crystal	case	functional	remark	lowest eigenvalue of the saddle-point elastic dipole tensor relative to the orientation-averaged ground state (positive for lattice expansion) [eV]	middle principal value of the elastic dipole difference between the transition state and the orientational average of the ground state, positive for expansion [eV]	largest eigenvalue of ΔPij = Pij(saddle) − ⟨Pij(ground state)⟩ averaged over orientations (positive for lattice expansion) [eV]
aluminum arsenide	B hopping between interstitial positions, path: the lowest for long-range travel, charge -1	HSE	a rival form or path lies close; not checked against measurements	-15.0	-5.3	10.2
indium phosphide	V_{In}-mediated Zr_{In} diffusion, path: the lowest for long-range travel, charge -2	GGA-PBEsol	the same calculation in r2SCAN missed its lab check	-2.4	1.6	4.3